DFT results

crystal	space group	system	theory	result
C	Fd-3m	B on C's site next to B on C's site, charge 0, D3d symmetry	r2SCAN	mean B–C bond length over 3 bonds for the other of the two B atoms in the defect 1.532 Å; mean separation of one of the defect's two boron atoms from 3 neighbouring carbon atoms 1.532 Å; net spin magnetic moment 0 μB
4H-silicon carbide	-	B on the Si site complexed with a C vacancy, 4H polytype, charge state 0, point group Cs	HSE06 at r2SCAN's lattice	interatomic distance d_B–C from the defect B, averaged over 3 adjacent C atoms 1.636 Å